Computed values

According to r²SCAN+rVV10, monoclinic Ba₃PtSr (C2/m) has a bulk resistivity times mean free path along the axis where the product is largest of 66.4 ×10⁻¹⁶ Ω m² and a transport spin polarization of 21 %.
According to DFT (r2SCAN), tetragonal MgRuSn (I4mm) has a K0 of 116 GPa.